DFT results

ZnV2O6 (space group Amm2) | LDA+U | mean electron mass: 1.56 electron masses
CsK3H3Br (space group Pmmm) | GGA-PBEsol (remark: doubtful) | mean electron mass: 0.72 electron masses
In3PAs2 (space group I-4m2) | MS0 (remark: doubtful: the gap is so narrow that the bands may be inverted) | mean electron mass: 0.02 electron masses
BiTlAuAgCl6 (space group R3) | GGA-PBEsol | mean electron mass: 0.77 electron masses
Al4GaAs2P3 (space group I-4m2) | r²SCAN (remark: doubtful) | mean electron mass: 0.36 electron masses
Zn4CaO5 (space group I4/mmm) | r²SCAN | mean electron mass: 0.22 electron masses
GaSrSb (space group P3m1) | GLLB-SC | mean electron mass: 0.29 electron masses
Ga3B2P5 (space group Imm2) | GGA-PBEsol | mean electron mass: 0.36 electron masses
Al4N3P (space group Cm) | r²SCAN | mean electron mass: 0.28 electron masses
TiAg2Cs2S4 (space group C222) | HSE12s+SOC | mean electron mass: 0.71 electron masses
MoLuO4F (space group P-1) | r²SCAN | mean electron mass: 1.89 electron masses
WBa2O5 (space group C2/c) | HSE | mean electron mass: 0.75 electron masses
SnPb3S2Se2 (space group R-3m) | r²SCAN (remark: doubtful) | mean electron mass: 0.14 electron masses
Cd3CaO4 (space group Pmmm) | HSE | mean electron mass: 0.21 electron masses
GaCuMg2Te4 (space group I-42m) | LDA (remark: doubtful) | mean electron mass: 0.11 electron masses
AlY3Sb4 (space group R3m) | r²SCAN | mean electron mass: 0.14 electron masses
GaB4As5 (space group Cm) | LDA | mean electron mass: 0.29 electron masses
Zn2HgCdSe4 (space group Cm) | TASK | mean electron mass: 0.13 electron masses
Zn4Se2STe (space group Pm) | BEEF-vdW (remark: doubtful: it relaxed to a cell whose proportions differ from the given one's by over 8%) | mean electron mass: 0.32 electron masses
HfCu2STe2 (space group C2/m) | r²SCAN | mean electron mass: 1.01 electron masses
RbCsIBr (space group Imm2) | rVV10 | mean electron mass: 0.35 electron masses
Al4InN5 (space group R3m) | r²SCAN | mean electron mass: 0.33 electron masses
Zn5CdTe6 (space group R3m) | GGA-PBEsol | mean electron mass: 0.08 electron masses
SnThNa2S4 (space group P2/m) | HISS+SOC | mean electron mass: 0.76 electron masses